[WC] Zn₂HfSnO₆ (P2₁/c) (remark: doubtful: it includes the strain energy of another functional's geometry): formation energy referenced to the Pnma phases of ZnHfO₃ and ZnSnO₃ = 0.393 meV/atom